InGaZnO4 in a low-density amorphous state at 5.24 g/cm³, O atom (bonded to 2 Ga and 1 Zn; 3.30 Å from the defect) at interstitial H (charge -1; as H on metal; nearest metals Zn at 1.6 Å, In at 2.0 Å, Ga at 2.9 Å, Ga at 3.1 Å and In at 3.3 Å)
functional: r²SCAN
remark: not checked against measurements; a learned potential made the glass; usually not the lowest form at this charge; without the cell's charged background, about 0.2 eV higher per unit of positive charge; with the core hole its sign may differ
O 1s XPS binding energy shift (initial-state approximation) referenced to the mean of all O sites in the defect-free film: 0.05 eV
initial-state O 1s core-level binding energy shift relative to the same atom in the defect-free structure: 0.03 eV